Computed values

Q: What does PBEsol give for the band of the rock of CH3 bonded to N (the 3rd highest in wavenumber of 4 such; one mode per cell) at the reacting site after the step SiMe3(NMe2) → SiMe3* + NMe2* on bare α-quartz SiO₂(0001), closed by siloxane bridges (1.4 nm² supercell) (remark: such values missed their lab check in r2SCAN+rVV10; the product may have lower forms)?
A: The harmonic vibrational wavenumber ν̃ is 1070 1/cm.

Q: What does PBEsol at r2SCAN's lattice give for a substitutional phosphorus impurity at the nitrogen site adjacent to a substitutional lithium impurity at the gallium site in hexagonal GaN (charge -2, C3v symmetry, local vibrational mode: the 3rd highest of 7, mostly of atoms other than the defect's Li, 2-fold degenerate) (remark: may lie within the host's longitudinal optical band)?
A: The ω_harm is 729 1/cm.

Q: What does rev-vdW-DF2 give for the band of the bend of OH bonded to Si (5 modes per cell) at the reacting site before the step O-H* + SiMe3(NMe2) → O-SiMe3* + HNMe2 on OH/Si(111) at 1 ML coverage (one OH atop each surface Si) (1.2 nm² supercell) (remark: an idealized termination)?
A: The mean harmonic wavenumber weighted by IR intensity is 914 1/cm.

Q: What does PBEsol give for the band of the antisymmetric C-H stretch of CH3 bonded to Si (6 modes per cell) at the reacting site before the step SiMe3* → SiMe2* + Me* (earlier: SiMe3(NMe2) dissociates at its bond to NMe2) on bare (111)-oriented Ir (1.0 nm² supercell) (remark: such values missed their lab check in r2SCAN+rVV10)?
A: The mean harmonic wavenumber weighted by IR intensity is 3013 1/cm.

Task: estimate the RPBE at r2SCAN's lattice result for a substitutional magnesium impurity at the hafnium site adjacent to a substitutional carbon impurity at the oxygen site in o-HfO₂ (space group Pca2₁) (charge +4, at a 4-fold site of O, C1 symmetry, local vibrational mode: the 2nd highest of 4) (remark: its lab check passed, but had no case like this).
Answer: ω_harm 1344 1/cm

Task: estimate the PBEsol result for the band of the bend of OH bonded to Ga and In (mixed with the bend of OH bonded to two Zn; the 3rd highest in wavenumber of 4 such; one mode per cell) at the reacting site before the step O-H* + MoO2Cl2 → O-MoO2Cl* + HCl on amorphous InGaZnO4 with 6.9 OH per nm² (1.2 nm² cell) (remark: such values missed their lab check in r2SCAN+rVV10; one small patch, and a learned potential made the glass).
Answer: harmonic vibrational wavenumber ν̃ 837 1/cm

Task: estimate the PBEsol at r2SCAN's lattice result for hydrogen in an interstitial position adjacent to a substitutional hafnium impurity at the aluminum site in theta-Al₂O₃ (charge 0, Cs symmetry, local vibrational mode: the 3rd highest of 3).
Answer: ω_harm (100-site cell, 1 k-point) 1309 1/cm

Task: estimate the rev-vdW-DF2 result for the band of the antisymmetric N-C stretch of CH3 bonded to N (mixed with the rock of CH3 bonded to N; the higher in wavenumber of 2 such; one mode per cell) at the reacting site before the step NMe2* + H* → HNMe2 (earlier: HNMe2 dissociates at a bond to H) on bare Rh(111) (1.0 nm² cell) (remark: such values missed their lab check in r2SCAN+rVV10).
Answer: harmonic vibrational wavenumber ν̃ 1106 1/cm